Computed values

LDA gives Zr8OsRu (P-1) (remark: doubtful: it includes the strain energy of another functional's geometry) a mixing enthalpy with respect to I4/m Zr4Ru and I4/m Zr4Os of -0.885 meV per atom.